Calculated properties

crystal, space group, case, theory, density of states within about 0.4 eV of the Fermi level [states/eV per atom], energy relative to the unstrained cell [meV/atom], "mean in-plane stress, positive in tension [GPa]"
spinel LiTi2O4, Fd-3m, +1.5% biaxial strain in the (001) plane, GFN1-xTB (tight binding), 0.508, 1.765, 2.166